Simulation summary

r2SCAN+rVV10 predicts that Sr₄NiAu (P4/mmm) has an electronic density of states near the Fermi level (within about 0.2 eV) of 0.648 states/eV per atom.
rSCAN gives CuGaGe (F-43m) an electronic density of states near the Fermi level (within about 0.2 eV) of 0.302 states/eV per atom and a Fermi velocity averaged over the Fermi surface of 11.44 10⁵ m/s.
SG4 gives AuPt₂Zn (I-4m2) an electronic density of states near the Fermi level (within about 0.2 eV) of 0.594 states/eV per atom and a Fermi velocity averaged over the Fermi surface of 4.168 10⁵ m/s.
hybrid DFT (HSE06) predicts that LiCuH (P4/mmm) has an electronic density of states near the Fermi level (within about 0.2 eV) of 0.193 states/eV per atom and a Fermi velocity averaged over the Fermi surface of 9.781 10⁵ m/s.
PET-OMAD-S (machine-learned potential) gives BeCdSi₂P₄ (I-4) an elastic stiffness c44 of 61.21 GPa, a VRH Poisson's ratio of 0.271, a longitudinal wave speed cL in a polycrystal of 6.708 km s⁻¹, a S-wave velocity of the polycrystalline material of 3.762 km s⁻¹ and a θD from the mean sound velocity of 470.3 K.
DFT (r2SCAN) predicts that CsNaHgF₆ (P312) (remark: without LO-TO splitting) has a top zone-centre optical mode of 451 cm-1.
DFT (LDA) predicts that ZrTiGe (P-62m) has an enthalpy of formation of -0.83 eV atom⁻¹.
PET-OMat-S (machine-learned potential) predicts that YAu₃B₂ (P6/mmm) (remark: without LO-TO splitting) has a top zone-centre optical mode of 446 cm-1.
DFT (r2SCAN) gives IrIn6 (P4/mmm) (-3% biaxial strain in the (001) plane) an out-of-plane strain ε⊥ for the (001) orientation of 3.833 %.
hybrid DFT (HSE06) predicts that Mo4STe7 (P3m1) (remark: doubtful: it includes the strain energy of another functional's geometry) has an enthalpy of formation of -0.34 eV atom⁻¹.
DFT (r2SCAN) predicts that ScInTe₂ (P6₃/mmc) (remark: without LO-TO splitting) has a top zone-centre optical mode of 250 cm-1.
hybrid DFT (HSE06) predicts that Ga₃AlP₂As₂ (Fmm2) ([010], [001] shear strain component = +3.6%) has a theoretical E_gap of 1.73 eV.
hybrid DFT (HSE06) gives Cd₄SSe₃ (Pmn2₁) a theoretical Eg^dir of 1.679 eV.
DFT (r2SCAN) predicts that Ru2CoPtNi2Al6 (I4mm) has an enthalpy of formation of -0.77 eV atom⁻¹.
DFT (r2SCAN) predicts that ScPdGaAl₄ (P4/mmm) has an enthalpy of formation of -0.55 eV atom⁻¹.
DFT (r2SCAN) gives BeCd3Se2Te2 (Pmm2) (remark: doubtful) a static relative permittivity of 11.1.